DFT results

With r2SCAN+rVV10, we obtain for the etch step *WO2 + *F → WO2F(g) (the W is an adatom, and takes F from the terrace) on W(110) with 8.0×10¹⁴ F/cm² on its terrace (1.13 nm² cell) a Bader charge of the reacting F atom in the activated complex of -0.72 e.
Calculations on the etch step HF(g) → F (on 2 Cu) + H (on 2 Cu) (HF breaking its H-F bond) on clean (100) surface of copper (1.01 nm² cell) with r2SCAN+rVV10 yield a Bader charge of the reacting F atom in the activated complex of -0.69 e and a Bader charge of the reacting H atom in the activated complex of 0.20 e.
With r2SCAN+rVV10, we obtain for the etch step *MoOF + *F → MoOF2(g) (the Mo is an adatom, and takes F from the terrace) on Mo(110) with 0.9×10¹⁴ F/cm² on its terrace (1.12 nm² cell) a Bader charge of the reacting F atom in the activated complex of -0.73 e.